First-principles data

Task: estimate the BEEF-vdW result for ordered In$_{0.5}$Al$_{0.5}$P in P$\bar{4}$m2 (+1.5% biaxial strain in the (110) plane).
Answer: energy relative to the unstrained structure 3.337 meV atom⁻¹ and avg. in-plane stress (+ = tension) 1.495 GPa

Q: What does SevenNet-l3i5 (machine-learned potential) give for Zr2V3Ir in R-3m (remark: without LO-TO splitting)?
A: The highest-frequency Γ mode without LO–TO splitting is 289 cm-1.

Q: What does AM05 give for ZnSn$_4$SeTe$_4$ in I4mm?
A: The volume per atom is 28.7 A^3/atom.

Q: What does optB88-vdW give for Ba2PtAu in Amm2 (at 3 GPa)?
A: The DOS near E$_F$ (about ±0.2 eV) is 0.512 states/eV per atom and the mean magnitude of the group velocity on the Fermi surface is 5.552 10⁵ m/s.

Q: What does SevenNet-l3i5 (machine-learned potential) give for Mg$_2$RhAl$_3$ in R$\bar{3}$m?
A: The minimum optical phonon frequency ω$_{min}$ at the Γ point (imaginary modes negative) is 105.4 cm-1.

Task: estimate the PBEsol result for HfZrCTe in P6$_3$mc.
Answer: compression modulus 152 GPa

Q: What does LDA give for ordered In$_{0.5}$Ga$_{0.25}$Al$_{0.25}$Sb in P3m1?
A: The DOS near E$_F$ (about ±0.2 eV) is 0.034 states/eV per atom.

Task: estimate the optB86b-vdW result for HfPtAg2 in I4/mmm.
Answer: E$_f$ -0.41 eV/atom

Task: estimate the LDA result for GaBAsSb in Pmm2.
Answer: DOS near E$_F$ (about ±0.2 eV) 0.057 states/eV per atom, G$_{Hill}$ 52.38 GPa, Hill Young's modulus E$_H$ 130.9 GPa, Poisson's ratio (Voigt–Reuss–Hill average) 0.250, empirical-model Hv 7.909 GPa and aggregate compressional wave velocity V$_P$ 5.196 km/s

Q: What does HISS give for Sc$_2$Zn$_3$Al in Cm?
A: The volume per atom is 17.8 A^3/atom.

Q: What does r2SCAN give for Ba$_2$CaRuO$_6$ in I4/m (remark: not the ground state; doubtful)?
A: The volume per atom is 14.5 A^3/atom.

Task: estimate the PET-OMAD-S (machine-learned potential) result for ordered GaP$_{0.5}$As$_{0.25}$Sb$_{0.25}$ in I$\bar{4}$.
Answer: volume per atom 22.6 A^3/atom